DFT results

tetragonal Ti3Co2Cu (P4/mmm, No. 123) by DFT-r2SCAN => site-resolved magnetic moment (Co) 1.47 μB, site-resolved magnetic moment (Cu) -0.09 μB
K3Ag2CrF9 (P-3m1) by r²SCAN+U => site-resolved magnetic moment (Ag) 0.31 μB, site-resolved magnetic moment (Cr) 2.42 μB
C18H18CuN8O16 (P-1) by r²SCAN+rVV10 => site-resolved magnetic moment (Cu) 0.68 μB
V4Cr3Ni (Pmmm) by DFT-r2SCAN => site-resolved magnetic moment (Ni) 0.45 μB
orthorhombic SrCuCrS3 (Cmcm, No. 63) by DFT-r2SCAN => site-resolved magnetic moment (Cr) 2.90 μB
orthorhombic Y6CoSn2 (Imm2, No. 44) by DFT-r2SCAN => site-resolved magnetic moment (Sn) -0.06 μB
monoclinic CuMgPuSe3 (P21/m, No. 11) by DFT-r2SCAN => site-resolved magnetic moment (Pu) 4.86 μB
monoclinic La8FeAg2 (C2/m, No. 12) by DFT-r2SCAN => site-resolved magnetic moment (Fe) 1.47 μB
ZrFe4Al (F-43m) by DFT-r2SCAN => site-resolved magnetic moment (Zr) -0.64 μB, site-resolved magnetic moment (Fe) 2.30 μB, site-resolved magnetic moment (Al) -0.16 μB
monoclinic RbCoAsCl6 (C2, No. 5) by r²SCAN+U+rVV10 => site-resolved magnetic moment (Co) 2.68 μB
MnRh6SiAs3 (P-6m2) by DFT-r2SCAN => site-resolved magnetic moment (Mn) 4.42 μB
cubic Rb2SrMnF6 (Fm-3m, No. 225) by r²SCAN+U => site-resolved magnetic moment (Mn) 4.26 μB
tetragonal Sc2HfGa2 (P4/mbm, No. 127) by DFT-r2SCAN => site-resolved magnetic moment (Sc) 0.18 μB, site-resolved magnetic moment (Hf) 0.40 μB
monoclinic Li2YMnSe4 (P2/m, No. 10) by DFT-r2SCAN => site-resolved magnetic moment (Mn) 4.06 μB
rhombohedral Sr2AgRuO6 (R3, No. 146) by DFT-r2SCAN => site-resolved magnetic moment (Ag) -0.40 μB, site-resolved magnetic moment (Ru) 1.05 μB
monoclinic Ca2CeNbO6 (Pc, No. 7) by r²SCAN+U => site-resolved magnetic moment (Ce) 0.94 μB
monoclinic Tl2ReF7 (C2/c, No. 15) by DFT-r2SCAN => site-resolved magnetic moment (Re) 0.97 μB
NiPt3Te8 (C2/m) by r²SCAN+rVV10 => site-resolved magnetic moment (Ni) 0.51 μB
HfCo2Sn2 (Pmmn) by DFT-r2SCAN => site-resolved magnetic moment (Hf) -0.06 μB
monoclinic Na3CeY2Se6 (C2/m, No. 12) by r²SCAN+rVV10 => site-resolved magnetic moment (Ce) 1.01 μB
tetragonal Ni6PdAl (P4/mmm, No. 123) by DFT-r2SCAN => site-resolved magnetic moment (Pd) 0.21 μB, site-resolved magnetic moment (Al) -0.04 μB
hexagonal GdRu2 (P63/mmc, No. 194) by DFT-r2SCAN => site-resolved magnetic moment (Gd) 7.18 μB
cubic VMnRuZn (F-43m, No. 216) by DFT-r2SCAN => site-resolved magnetic moment (V) -1.37 μB, site-resolved magnetic moment (Mn) 3.27 μB, site-resolved magnetic moment (Ru) 0.40 μB
C14H20CoN10O8 (P-1) by r²SCAN+rVV10 => site-resolved magnetic moment (Co) 2.60 μB
orthorhombic BaAuUTe3 (Cmcm, No. 63) by r²SCAN+rVV10 => site-resolved magnetic moment (U) 2.77 μB
monoclinic RbCaMnCl6 (C2, No. 5) by r²SCAN+U+rVV10 => site-resolved magnetic moment (Mn) 3.78 μB
C20H20CoN6O10 (P-1) by r²SCAN+rVV10 => site-resolved magnetic moment (Co) 2.58 μB
C28H32MnN10O8 (P-1) by r²SCAN+rVV10 => site-resolved magnetic moment (Mn) 4.24 μB
MnFeO(BO3) (Pnma) by r²SCAN+U => site-resolved magnetic moment (Mn) 4.13 μB, site-resolved magnetic moment (Fe) -3.97 μB
NbCo2Ni (P4/mmm) by DFT-r2SCAN => site-resolved magnetic moment (Nb) -0.26 μB, site-resolved magnetic moment (Co) 0.68 μB, site-resolved magnetic moment (Ni) 0.09 μB
monoclinic YZrAu (P21/m, No. 11) by DFT-r2SCAN => site-resolved magnetic moment (Zr) 0.25 μB
Nb2MoCr (Imma) by DFT-r2SCAN => site-resolved magnetic moment (Cr) 0.88 μB